1. tetragonal Y2O (I4_1/amd): DFT-HSE06 DOS within ~0.2 eV of EF 0.414 states/eV per atom
2. C11b Cr2Al (I4/mmm), +2% uniaxial strain along [100], other dimensions held: PET-MAD-S 1.6 (machine-learned potential) total energy per atom referenced to zero strain 4.314 meV atom⁻¹, uniaxial normal stress (compression negative) 5.597 GPa
3. hexagonal AlW2NbC2 (P6_3/mmc), in the unit cell of ZrW2AlC2: PBEsol+DMFT largest screened d-shell local moment in the paramagnetic phase 0.067 Bohr magnetons, largest equal-time local magnetic moment of any d shell 1.640 Bohr magnetons, quasiparticle mass enhancement factor m*/mb 1.009
4. monoclinic Fe2LuYCGe2 (Cm): PET-OMat-S (machine-learned potential) G_Hill 65.14 GPa, VRH Young's modulus 164.8 GPa, Poisson's ratio (Voigt–Reuss–Hill average) 0.265, aggregate compressional wave velocity VP 5.047 km/s, isotropic aggregate VS 2.853 km/s, ΘD (elastic) 376.5 K
5. hexagonal GaCoY3S7 (P6_3): DFT-PBEsol magnetic moment 0.08 μ_B/atom
6. tetragonal AgNi2Sc3 (P4/mmm), (100) biaxial strain, ε = +1.2%: DFT-PBEsol DOS within ~0.2 eV of EF 0.742 states/eV per atom, total energy per atom referenced to zero strain 1.736 meV atom⁻¹, mean in-plane stress (negative in compression) 1.610 GPa
7. monoclinic Pt2CoFe9 (C2/m), (001) biaxial strain, ε = +1.5%: DFT-PBEsol first-shell Fe bond distance (max.) 3.032 Å, ε⊥ (normal to the (001) plane) -1.177 %
8. triclinic C4H8N2O2Se (P-1), (010)-plane biaxial strain: +1%, cell clamped out of plane: rVV10 (remark: doubtful) electron effective mass m* 3.45 mₑ
9. MnCo2Ge (Fm-3m), -3% biaxial strain in the (001) plane: DFT (LDA) DOS within ~0.2 eV of EF 0.603 states/eV per atom, mean carrier speed at the Fermi energy 3.153 10⁵ m/s, spin polarization around the Fermi energy 8.17 %, maximum local spin moment 2.848 Bohr magnetons, magneto-crystalline anisotropy energy per atom (positive values indicate an easy axis) 0.074 meV atom⁻¹, uniaxial magnetocrystalline anisotropy constant Ku (positive for easy axis) 1.106 MJ/m³ [expt.: unstrained MnCo2Ge (L21, Fm-3m): ordered moment 3.6 μB (for Mn)]
10. Cr3C2 (Cmcm), +1% biaxial strain in the (001) plane: DFT-r2SCAN first-shell Cr bond distance (max.) 2.153 Å, ε⊥ (normal to the (001) plane) -0.767 %
11. Al2Ga2STe5 (Cm): DFT-PBEsol volume per atom 29.3 Å3/atom
12. tetragonal In2Ca3O6 (I4/mmm): vdW-DF3-opt1 wavenumber of the lowest-lying optical phonon at the Brillouin zone centre (negative if imaginary) -158.4 cm-1